Computed values

formula, space group, case, theory, remark, result
4H-SiC, P63mc, B(C)-C(i) pair, DFT-HSE06, -, net magnetic moment of the defect with charge -1 0 μB
Li5Tl2, R-3m, "neutral Li vacancy, site 3a at 0 0 0, Li-rich", DFT-r2SCAN, -, formation energy before relaxation 0.96 eV
Al3GaO6, R-3, "(10-11)-oriented surface, outermost layer GaO, subsurface O, from the bulk band edges", DFT-r2SCAN, -, ionization energy 7.2 eV
W2Mg4O9, C2/c, "(001)-oriented surface, outermost layer Mg, subsurface 3 O", r²SCAN+U, -, surface energy σ 1.2 J m-2
monoclinic TiBa2O4, -, "N(O), Wyckoff position 4e at (0.28, 0.01, 0.57)", DFT-HSE06, further charges may be stable, emission linewidth at 300 K for electron capture by the 0 charge state 0.66 eV
Ta2PdS6, C2/m, "(40-1) surface, ending in S over S, Ta, S and Pd", r²SCAN+rVV10, -, surface energy σ 0.3 J m-2
SrLa2O4, Fd-3m, Mg on La's site, r²SCAN with HSE06 band edges, further charges may be stable, emission linewidth at 300 K for electron capture by the 0 charge state 0.62 eV
monoclinic AgSbS2, C2/c, "Eu(Ag), Wyckoff position 4e at (0, 0.49, 0.25)", r²SCAN with HSE06 band edges, further charges may be stable, emission FWHM at 300 K for hole capture in charge state 0 0.37 eV